* Hf4Se7Te (space group P3m1), neutral Se vacancy (site 7 of 7), 36-atom cell: rev-vdW-DF2 density of states within about 0.4 eV of the Fermi energy 0.329 states/eV per atom
* Cs4ZnAs2 (space group R-3m, rhombohedral): PET-OMat-S (machine-learned potential) mean atomic volume 47 A^3/atom